First-principles data

We ran DFT-r2SCAN on MgTi₃CN₃ (Pm3̄m) and found that its calculated bandgap energy is 0.00 eV. When strontium oxide chloride (Sr₄OCl₆) (P6₃mc) is calculated with DD-r2SCANH with spin-orbit coupling, the calculated bandgap energy is 7.95 eV. We ran DFT-HSE06 on hafnium dinitride (HfN₂) (P6₃/mmc) and found that its calculated bandgap energy is 2.17 eV. We ran DFT-r2SCAN on TbRhPd3Cd3 (R-3m) (remark: 4f levels left out) and found that its calculated bandgap energy is 0.00 eV.